First-principles data

HSE06 band edges on the r2SCAN+rVV10 line-up gives a parallel-plate capacitor of wurtzite-type Al0.67Sc0.33N(0001) with both Pt(111) plates grounded (8 cation planes, ordered alloy with zigzag chains of the minority cation, fcc Pt strained to the film, abrupt single-domain model, first metal plane of the top electrode replaced by Nb, polarization pointing away from the top interface) (remark: this method missed its lab check; an electrode reconstructed) an electron barrier (interface that the polarization points away from) of 1.17 eV, an electron barrier (interface that the polarization points toward) of 2.61 eV, a hole barrier (interface that the polarization points away from) of 3.15 eV and a hole barrier (interface that the polarization points toward) of 1.70 eV. HSE06 predicts that sulfur replacing oxygen (SO) in monoclinic zirconium oxide (-1 charge state, spin-1/2, at the O site with 3 Zr neighbors at an average distance of 2.09 Å, near-C1 symmetry) has a net spin on all the O atoms of 0.28 electrons, a net spin on all the S atoms of 0.01 electrons and a net spin on all the Zr atoms of 0.71 electrons. LAK on r2SCAN geometries gives an O atom (bonded to 3 In; 3.42 Å from the defect) at an O vacancy holding one H (charge +1; as H on metal; the missing O was bonded to 3 In and 1 Ga; nearest metals Ga at 1.9 Å, In at 2.3 Å, In at 2.5 Å, In at 2.8 Å and In at 3.5 Å) in amorphous mixed oxide of indium, gallium and zinc in the atomic proportions 10:1:1 (remark: such values missed their lab check; a learned potential made the glass) a quadrupole coupling C_Q of ¹⁷O of 4.81 MHz. HSE06 gives osmium replacing silicon (OsSi) in beta-silicon nitride (P63/m) (charge -1, spin 1/2, about Cs symmetry, nucleus: Os with 5 N at 1.89 to 2.46 Å, part of the defect and with the most spin) (remark: transition-metal guests' couplings missed their lab check; much of the isotropic part may be the PAW potential's error; the PAW potential made test molecules' isotropic parts too large; the orbital term is left out, and may be large; the isotropic part lacks core polarization; in a test radical the isotropic part was over 25% off the all-electron value) a principal ¹⁸⁹Os hyperfine value (smallest in size) of 18.1 MHz, a principal ¹⁸⁹Os hyperfine value (middle in size) of -153 MHz and a principal ¹⁸⁹Os hyperfine value (largest in size) of -296 MHz. rev-vdW-DF2 gives the reaction SiH3CH3* → CH3* + SiH3* on Si-terminated MnP-type RhSi(011) (axes b < a < c) precovered with 4.4 CH2CHCH2 per nm² (periodic surface cell of 1.58 square nanometres) (remark: this method missed its lab check on clean surfaces' barriers; the barrier may be too high, as the path starts above the reactants' lowest state; the layer rearranges into a higher form than its reference, and a lower one may exist) an activation barrier from the adsorbed reactant of 4.16 eV and an energy of the transition state relative to the gas-phase reactant of 3.86 eV. r2SCAN with HSE06 band edges gives iron replacing gallium (FeGa) in Ga3AlP4 (P-43m) (chemically ordered alloy, elemental reservoirs (Δμ_i = 0 for all species)) (remark: not checked against measurements) a formation energy with Fermi level in mid gap of 1.55 eV and a most stable charge with Fermi level in mid gap of -1 e. r2SCAN with a full core hole gives the mean spectrum of 8 random O atoms in amorphous mixed oxide of indium, gallium and zinc in the atomic proportions 1:3:6 (quenched, defect-free, sample ID 5, 1 eV broadening applied, energy calibrant: measured ZnO peak) (remark: such values missed their lab check; a learned potential made the glass) an onset of the O K-edge absorption (where the cross-section reaches 0.25 Mb) of 532.13 eV, a centroid of the O K-edge absorption (over 528 to 548 eV) of 538.57 eV and a peak energy of the O K-edge absorption (the only peak) of 534.6 eV. PBEsol predicts that a single Mn atom adsorbed at an A-type, square-microfaceted step of Ag(111) (remark: the adatom is metastable, as it's lower once it enters or rearranges the surface) has an energy at the step's foot relative to the terrace of -0.692 eV. ωB97M-V//r2SCAN+rVV10 gives the reaction H2O(g) + C2H5* → OH* + C2H6(g) (exchange with a surface group; the molecule's H atom bonds to the surface group's C atom, and the rest of the molecule stays on the surface) at a surface Ga atom on GaN(0001) surface with spectator H adatoms away from the reaction site (θ_H = 0.75 ML, neighbouring Ga site occupied by H, cell area 1.05 nm²) (remark: not checked against measurements) an adsorption energy before reaction (negative if bound) of -1.39 eV, a reaction energy (from the separated reactants to the separated products) of -0.44 eV, a reaction energy (from the separated reactants to the adsorbed products, before desorption) of -0.97 eV and a desorption energy of the gaseous product of 0.54 eV. HSE06 on r2SCAN geometries predicts that an O atom (bonded to 2 Ga and 1 Zn; 3.97 Å from the defect) at interstitial H (charge -1; as a hydroxyl; nearest metals Zn at 2.7 Å, In at 2.7 Å, In at 3.1 Å, Zn at 3.2 Å and Ga at 3.3 Å) in amorphous mixed oxide of indium, gallium and zinc in the atomic proportions 1:4:1 (remark: such values missed their lab check; a learned potential made the glass; metals trap two of the electrons, and in HSE06 such forms are almost never as stable as charge +1) has a quadrupole coupling C_Q of ¹⁷O of 5.60 MHz. transition-state theory with Eckart tunneling on ωB97M-V//ωB97X-D3(BJ) predicts that the gas-phase reaction CoCp2 + C6H5OH → Co(OC6H5)Cp + CpH (second reactant: a molecular model of a phenolic hydroxyl; surface modeled: an oxidised carbon mask, or a resist) (remark: not checked against measurements; needs a change of spin, so may be far slower; another path, which needs no crossing of spins, may set the rate) has a log10 of the reaction probability per collision (100 °C, quartet path, high-pressure limit) of -12.8, a log10 of the reaction probability per collision (200 °C, quartet path, high-pressure limit) of -11.1, a log10 of the reaction probability per collision (300 °C, quartet path, high-pressure limit) of -10.1 and a log10 of the reaction probability per collision (400 °C, quartet path, high-pressure limit) of -9.3. harmonic transition-state theory on r2SCAN+rVV10//rev-vdW-DF2 gives silicon-assisted abstraction RhCl(CO)2* + Si* → Rh(CO)2* + SiCl* on Rh(211) precovered with 3.7 Si per nm² (periodic surface cell of 1.07 square nanometres) (remark: the same calculation in rev-vdW-DF2 missed its lab check on clean surfaces' barriers; a bond is so stretched that an adsorbate may be little more than its pieces; a ligand is bound by another atom than usual; an adsorbed state may be short-lived; it may split as it lands; the slab's lower magnetic state isn't used; may be too fast, as any rise to the separated fragments isn't counted) a log10 of the forward rate constant in s⁻¹ (200 °C, per site at unit coverages) of 2.7, a log10 of the forward rate constant in s⁻¹ (300 °C, per site at unit coverages) of 4.5 and a log10 of the forward rate constant in s⁻¹ (400 °C, per site at unit coverages) of 5.7. rev-vdW-DF2 gives the transition state for diffusion of N into the Ru(10-11) surface (the most weakly bound atom of an adsorbed layer of 4.5 N atoms/nm² (3 per cell), with the others left on the surface, between its most stable site up to 2.15 Å deep and that 2.15 to 4.3 Å deep) a largest displacement of a host atom (in the cell, from all its N atoms together) of 0.33 Å and a strain energy of the host lattice (in the cell, from all its N atoms together) of 1.93 eV. RPBE//r2SCAN+rVV10 predicts that the reaction H2O(g) → O(surface) + H2(g) on Ge(111), with one H on each top Ge atom, after adsorbing 2.4 O per nm² (1.25 nm² cell) (remark: r2SCAN+rVV10 missed its lab check on metals) has a mean reaction energy (from zero up to this coverage) of 0.05 eV. DD-PBE0 on HSE06 geometries predicts that zirconium replacing silicon complexed with gallium replacing silicon (ZrSi–GaSi) in quartz (silicon dioxide) (P3221) (charge 0, spin 1/2, about C1 symmetry, nucleus: Si with 4 O at 1.60 to 1.62 Å, 4.18 Å from the atom with the most spin) (remark: HSE06, which gave the structure, may spread the hole too far) has a net spin on the atom (in its Voronoi cell) of 0.000 electrons. HSE06 ΔSCF on r2SCAN geometries predicts that sulfur replacing oxygen complexed with lithium replacing gallium (SO–LiGa) in monoclinic gallia (charge -2, on the O site with 3 Ga at 1.84 to 1.94 Å and the Ga site with 4 O at 1.84 to 1.87 Å, atom: S with 2 Ga at 2.24 Å, 1 Li at 2.27 Å and 2 O at 2.86 to 2.87 Å, part of the defect) (remark: such values missed their lab check, which had only other elements) has a core-level S 2p binding-energy shift (relative to S on O's site at charge 0) of -1.62 eV. ωB97M-V/C-PCM//B3LYP-D4 gives the wet chemical oxidation of the Si-Ge bond in SiGe (cluster model SiF3-Ge(GeH3)3) by HO2⁻ in water (3 extra explicit H2O, [etchant] = 1 M, multistep oxidation pathway) (remark: this method missed its lab check; the change with temperature is unreliable; another path, with a much lower barrier, may be taken instead; ωB97M-V's barriers for Ge and SiGe are far above those from measured etch rates) a log10 of the Eyring rate per bond in s⁻¹ (80 °C, 1 mol/L of etchant) of 6.9. HSE06 predicts that an O atom (bonded to 3 Al at 1.73 to 1.88 Å; 3.7 Å from the defect's centre; 5.4 Å into the amorphous Al2O3 from the other interface) at an O vacancy (charge 0; 4.4 Å into the amorphous Al2O3 from the interface) in a stack of a-Al2O3/a-SiO2 stack (remark: one small model of the interface; includes a wider rearrangement of the stack; atoms move off their sites) has an intrinsic-atomic-orbital (IAO) charge of O (ground state) of -0.90 e. r2SCAN + one-dimensional multiphonon theory with HSE06 coupling gives an oxygen monovacancy (VO) in wurtzite beryllia (P63mc) (total magnetization (μB): 0 for q = -2, 1 for q = -3) (remark: a lower electronic state was found; one charge is never the lowest (negative U); one vibration describes it poorly; the repulsion is overstated; such values missed their lab check badly, and real capture can be far faster) a direct multiphonon capture cross-section at 300 K (electron capture at charge -2) of 5.6e-24 cm². rev-vdW-DF2 with HSE06 band edges predicts that magnesium in an interstitial position (Mg(i)) in α-bismuth(III) telluride (atoms exchanged with reservoirs of the pure elements) (remark: a lower state may be missing; not checked against measurements) has a formation energy with Fermi level in mid gap of -0.94 eV and a most stable charge with Fermi level in mid gap of 2 e. B3LYP-D4/C-PCM with no outer waters predicts that [Ti(H3SiO4)2(OH)3(H2O)]⁻ in aqueous solution (octahedral, singlet, ligand bound by 2 O, protonated at O ×6; ligand, in any protonation state: silicate) has a shortest bond length from Ti to the ligand's O of 1.929 Å, a longest bond length from Ti to the ligand's O of 1.988 Å, a shortest bond length from Ti to hydroxide of 1.883 Å, a longest bond length from Ti to hydroxide of 1.931 Å and a bond length from Ti to water of 2.258 Å. r2SCAN-D4/SMD//B3LYP-D4 gives the In-P bond-breaking step in wet etching of InP (modeled by the In(OH)2(H2O)-PH2 cluster) by liquid water (hydrolysis in pure H₂O, 3 explicit waters in addition to the reactants) (remark: this method missed its lab check; no saddle was found, so a constrained structure stands in for it; includes the metal's uptake of water; the metal may hold too few waters) a Gibbs energy of the second transition state relative to the separated reactants (In-P breaks, 25 °C) of 28.9 kJ/mol. r2SCAN ΔSCF on r2SCAN+rVV10 geometries predicts that an F atom (bonded to C; F-C 1.30 Å; one of 2 alike) of intact adsorbed hexafluorobutadiene on clean m-HfO2(001) (adsorbate coverage of 0.95 per nm²) (remark: not checked against measurements; the surface is metastable, as it has a lower form; at best metastable, as a reacted form is lower; a bond of the surface opens) has a core-level F 1s binding-energy shift (relative to F bonded to C in gaseous C4F6, F-C 1.31 Å) of -0.73 eV, an initial-state part of the F 1s shift (relative to F bonded to C in gaseous C4F6, F-C 1.31 Å) of 0.22 eV and a final-state (screening) part of the F 1s shift (relative to F bonded to C in gaseous C4F6, F-C 1.31 Å) of -0.95 eV. r2SCAN+rVV10 gives a 5-atom Fe cluster on bare Si(100), with buckled dimers (p(2×2)) (lowest flat-lying form) (remark: an atom lies within the surface; the flat form isn't level) a shortest Fe-Fe distance within the cluster of 2.37 Å, a shortest distance to a surface Si atom of 2.20 Å, a net Bader charge on the cluster of 0.84 e, a net Hirshfeld spin moment on the cluster of 12.3 μB and an adhesion energy against the free cluster frozen in this shape (positive if bound) of 12.16 eV.